Computed values

AlGaB₂N₄ [Amm2] (-2% [001] uniaxial strain) was studied in DFT-PBEsol, where its effective mass of electrons equals 0.70 m_0.